Simulation summary

- amorphous ternary oxide containing gallium and zinc in a mole ratio of 5 to 1, Ga atom (neighbours O at 1.92, 1.94, 2.01 and 2.11 Å; H at 1.71 Å; nearest metal Ga at 2.85 Å; 1.71 Å from the defect) at interstitial H (charge -1; as H on metal; nearest metals Ga at 1.7 Å, Zn at 1.7 Å, Ga at 3.0 Å, Ga at 3.1 Å and Ga at 3.2 Å): LAK on r2SCAN geometries (remark: such values missed their lab check; a learned potential made the glass; usually not the lowest form at this charge; includes a lasting rearrangement of the glass) quadrupole coupling C_Q of ⁷¹Ga 16.7 MHz, field-gradient asymmetry η 0.57
- an O vacancy near the interface of amorphous SiO2 on β-Ga2O3(010), 0.8 Å into the β-Ga2O3 from interface 1, at a site bonded to 2 Ga + 1 Si: r²SCAN (remark: one site in one model; shallow levels aren't counted; includes a wider rearrangement of the stack) stable charge with the Fermi level at the VBM of β-Ga2O3 2 e, stable charge with the Fermi level at the CBM of β-Ga2O3 0.00 e
- Si-Si bond of Si(OH)-Si at a corner of an H-terminated ten-atom silicon cluster (a (111) surface model), oxidized by H2O2 in the presence of NH3 in water, 3 further explicit waters, etchant at 1 mol/L, its parts already together, multistep oxidation: ωB97M-V/C-PCM//B3LYP-D4 (remark: this method missed its lab check; no saddle was found, so a constrained structure stands in for it) Gibbs energy of the third transition state relative to the separated reactants (Si-O forms, O-O breaks and H transfer, 25 °C) 62.9 kJ/mol
- tungsten carbide (WC) [P-6m2, No. 187], He(i) diffusion, in the fastest direction, along [001]: r2SCAN + harmonic transition-state theory (remark: not checked against measurements) log10 of the diffusivity in m²/s (100 °C) -22.9, log10 of the diffusivity in m²/s (400 °C) -15.5, log10 of the diffusivity in m²/s (800 °C) -12.0, activation energy of diffusion (Arrhenius slope at 400 °C) 1.23 eV, log10 of the diffusion prefactor D0 in m²/s (400 °C) -6.3